DFT results

Calculations on zinc-blende CdTe in No. 216 (+0.75% isotropic strain within the (111) plane) with r2SCAN+D3(BJ) yield a calculated band gap of 1.13 eV. In experiments on unstrained CdTe (F-43m), the band gap is 1.45 eV (bulk).

Calculations on vacancy-ordered double perovskite Rb₂SnBr₆ in No. 225 with HSE06@PBE yield a calculated band gap of 2.30 eV.

Calculations on CuAu-ordered Ga2PAs in P-4m2 (+0.75% biaxial strain in the (001) plane) with GW (G0W0 from PBE) yield a calculated band gap of 1.63 eV. In the lab, unstrained GaP0.5As0.5 (alloy, F-43m) shows a band gap of 2.05 eV.

With HSE06@PBE, we obtain for MgZnSe₂ in No. 160 a calculated band gap of 2.63 eV.

Calculations on wurtzite CdSe in No. 186 with WC yield a calculated band gap of 0.45 eV. Experimentally, CdSe (P63mc) has a band gap of 1.7 eV (300 K).

With PBE, we obtain for bcc Na (sheared by +3.38% between the [110] and [001] axes) a calculated band gap of 0.00 eV. Experiment gives unstrained Na (bcc, Im-3m) a band gap of 0 eV (a metal, no gap).

Calculations on B₂NAs in No. 115 (+1% isotropic strain within the (100) plane) with PBEsol yield a calculated band gap of 0.00 eV.

Calculations on GeSi₇ in No. 160 with r2SCAN yield a calculated band gap of 0.73 eV.

Calculations on In₂GaN₃ in No. 139 (same cell size and shape as Sc₂GaN₃) with PBE yield a calculated band gap of 0.81 eV.

With GW (G0W0 from PBE), we obtain for rock-salt SrSe (under 8 GPa) a calculated band gap of 3.00 eV. When SrSe (NaCl type, Fm-3m) at ambient pressure is measured, the optical gap is 3.73 eV (300 K, absorption edge).

Calculations on ZnCS3 in R-3c with PBE yield a calculated band gap of 0.55 eV.

Calculations on Ga₂AlAs₃ in No. 119 with PBE0 yield a calculated band gap of 2.32 eV.